Computed values

Crystal & Space group & Theory & Elastic stiffness constant C13 [GPa] & Elastic stiffness constant C33 [GPa] & Elastic stiffness constant C44 [GPa] & Polycrystalline Poisson's ratio ν (Hill average) & Longitudinal sound velocity vl (polycrystalline) [km s⁻¹] & Transverse sound velocity vt of the polycrystalline aggregate [km s⁻¹] \\
\hline
BeZn2CdTe4 & P-42m & PBEsol & 39.41 & 69.06 & 30.08 & 0.300 & 3.761 & 2.011 \\